MgTiN2 (R-3m, rhombohedral) was studied in r2SCAN+rVV10, where its compression modulus equals 221 GPa.
Within r2SCAN+rVV10, the (0001) surface of Zr2SnC MAX phase (P63/mmc) is found to have a WF of 4.99 eV.